{"formula": "reaction SiCH3* + H* → CH4* + Si* on Ni/Si-terminated NiSi(010) (axes b < a < c)", "xc": "optB88-vdW//rev-vdW-DF2", "remark": "not checked against measurements", "ΔE_r (each adsorbed species calculated separately) [eV]": 0.59}
{"formula": "Ti adatom on the Si-terminated C49 TiSi2(110) surface", "case": "surface atoms repositioned to the most stable arrangement identified in the cell of the ideal termination", "xc": "GGA-PBEsol", "remark": "not checked against measurements; its lowest form is Si vacancy plus Ti on Si's site plus 2 × Si adatom; a lower form of the defect may exist; may include the magnetism of the slab's underside; uses lower magnetic states in which it wasn't relaxed; this form of the face wouldn't be stable in equilibrium", "E_f^eff at 300 °C (relative to stoichiometric bulk) [eV]": 1.14}
{"formula": "reactant complex of the gas-phase oxidative addition RhCp + SiHCl3 → RhH(SiCl3)Cp", "case": "on the triplet surface", "xc": "ωB97X-D3(BJ)", "interatomic distance R(Si-H) for the bond cleaved during the reaction [angstrom]": 1.47, "Si-H Mayer bond order (bond broken by the reaction)": 0.94, "r_Rh–Si (bond formed during the reaction) [angstrom]": 2.45, "Mayer bond order of the new Rh–Si bond made by the reaction": 0.52, "r_Rh–H (bond formed during the reaction) [angstrom]": 3.03, "Mayer bond order of the new Rh–H bond made by the reaction": 0.00}
{"formula": "gas-phase dissociation BMe2Ph⁺ → BMePh + CH3⁺", "xc": "ωB97M-V//ωB97X-D3(BJ)", "remark": "not checked against measurements", "dissociation energy at 0 K [eV]": 5.53}
{"formula": "Ge(100)-(2×1):H with one H bonded to each Ge of every dimer", "case": "band of the N-C stretch of CH3 bonded to N (mixed with the N-C stretch of CH2 bonded to C and N; C-C stretch of CH3 bonded to C; the higher in wavenumber of 2 such; 2 modes per cell) at the reacting site after the step Ge-H* + Hf(NEtMe)4 → Ge-Hf(NEtMe)3* + HNEtMe, 1.3 nm² supercell", "xc": "rev-vdW-DF2", "remark": "the product may have lower forms", "intensity-weighted harmonic frequency ΣI_iω_i/ΣI_i [cm⁻¹]": 1115}
{"formula": "amorphous In2O3 (a-In2O3)", "case": "O atom (neighbours In at 2.11 Å (which has 6 O), In at 2.13 Å (6 O), In at 2.20 Å (5 O), In at 2.35 Å (6 O); 2.3 Å from the defect) at an O vacancy (charge +2; the missing O was bonded to 4 In; nearest metals In at 2.1 Å, In at 2.3 Å, In at 2.6 Å, In at 2.7 Å and In at 3.3 Å)", "xc": "r²SCAN", "remark": "such values missed their lab check; a learned potential made the glass", "¹⁷O quadrupole coupling constant (C_Q) [MHz]": 0.67, "asymmetry η_Q of the quadrupole coupling tensor": 0.46}
{"formula": "amorphous indium gallium zinc oxide with an atomic ratio of In:Ga:Zn = 5:1:3", "case": "O atom (neighbours Zn at 1.88 Å (which has 4 O), In at 2.05 Å (5 O), In at 2.09 Å (6 O); 3.1 Å from the defect) at interstitial H (charge -1; as H on metal; nearest metals In at 1.8 Å, In at 2.0 Å, Zn at 2.5 Å, Zn at 2.7 Å and In at 2.9 Å)", "xc": "HSE06 on r2SCAN geometries", "remark": "such values missed their lab check; a learned potential made the glass; usually not the lowest form at this charge", "¹⁷O quadrupole coupling constant (C_Q) [MHz]": 4.45, "asymmetry η_Q of the quadrupole coupling tensor": 0.47}
{"formula": "w-ZnS:Ca with Ca at 4.17% of cation sites", "case": "no applied stress, one quasirandom Zn46Ca2S48 supercell, single-domain homogeneous reversal by way of the h-BN-type structure", "xc": "r2SCAN+rVV10", "remark": "this method missed its lab check; real films switch at far lower fields", "E_c,int from the path's maximum slope, forward direction [MV/cm]": 30.6, "backward intrinsic coercive field (maximum-slope estimate from the switching path) [MV/cm]": 30.5}
{"formula": "antipolar o-Hf0.5Zr0.5O2 (Pbca) with 12.5% La cation substitution compensated by 3.12% vacancies on the O sublattice", "case": "ε_xx = ε_yy = -2% referred to the polar phase's (001) plane, this phase's own lowest-energy orientation, one SQS realization, Hf14Zr14La4O62", "xc": "HSE06 on r2SCAN+rVV10 geometries", "remark": "not checked against measurements", "calculated bandgap energy (counting any defect levels) [eV]": 5.36}
{"formula": "the reaction AlH3Cl* → AlH3* + Cl* on Al-terminated D023-ZrAl3(110)", "xc": "optB88-vdW//rev-vdW-DF2", "remark": "the same calculation in rev-vdW-DF2 missed its lab check", "activation barrier relative to the adsorbed reactant [eV]": 0.15}
{"formula": "free-standing ZrO2 slab (parent phase: polar orthorhombic Pca21, orientation: (110), cation layers: 4)", "case": "polar axis along c, clean surfaces", "xc": "r2SCAN+rVV10", "remark": "not checked against measurements; it may have no barrier to the lower form; only metastable", "surface energy per unit area (mean of both faces) [J/m^2]": 1.80, "energy with respect to the bulk monoclinic (P21/c) phase [meV per cation]": 1080.5, "energy relative to the most stable structure found for this film [meV per cation]": 43, "magnitude of the vacuum potential step across the slab [eV]": 0.00}
{"formula": "hydrolysis of the Si–N bond in the silicon nitride cluster model Si(NH2)2(OH)-NHSiH3 by water in aqueous solution", "case": "no additional explicit H2O molecules, 1 mol/L etchant, associative route", "xc": "ωB97M-V/SMD//B3LYP-D4", "remark": "this method missed its lab check; the change with temperature is unreliable; probably overstates the barrier, as another protonated group would leave first; ωB97M-V's Si-N barriers are far below those from measured etch rates", "free energy of activation ΔG_act (80 °C, max. rise from reactants or any prior minimum) [kJ mol⁻¹]": 100.8, "log10 k (Eyring, per bond, k in s⁻¹, 80 °C, pure water)": -2.0, "free energy of activation ΔG_act (160 °C, max. rise from reactants or any prior minimum) [kJ mol⁻¹]": 107.9, "log10 k (Eyring, per bond, k in s⁻¹, 160 °C, pure water)": -0.1}
{"formula": "monoclinic (P21/c) HfO2 with La on 6.25% of the cation sites and H on 3.12% of the anion sites", "case": "stress-free, one quasi-random Hf30La2O62H2 cell", "xc": "r²SCAN", "remark": "not checked against measurements", "total energy relative to the ferroelectric orthorhombic phase (Pca21) [meV per formula unit]": -31.3}
{"formula": "antipolar orthorhombic (Pbca) ZrO2 co-doped with 6.25 cat.% La and 6.25 cat.% V", "case": "fully relaxed, single Zr28La2V2O64 SQS", "xc": "r2SCAN+rVV10", "effective coordination number (ECN) of La": 6.9, "mean bond length around La [angstrom]": 2.386, "effective coordination number (ECN) of Zr": 6.7, "mean bond length around Zr [angstrom]": 2.148, "effective coordination number (ECN) of V": 4.5, "mean bond length around V [angstrom]": 1.853}
{"formula": "α-Al2O3", "case": "Sc substitutional on Al (Sc_Al), charge -1, spin 1/2, about C1 symmetry, nucleus: O with 3 Al at 1.81 to 1.95 Å and 1 Sc at 2.19 Å, 2.19 Å from the atom with the most spin, the highest in isotropic coupling's size of 3 such", "xc": "HSE", "net p-electron spin within the atom's projector augmented-wave sphere [electrons]": 0.003}
{"formula": "layered hexagonal phase of Al0.75Sc0.25N containing magnesium at 4.17% and silicon at 4.17% of the cation sites, constrained to stay flat", "case": "fully relaxed, single Al32Sc12Si2Mg2N48 SQS", "xc": "r²SCAN", "remark": "not checked against measurements", "total energy difference with respect to the wurtzite phase [meV per formula unit]": 126.4}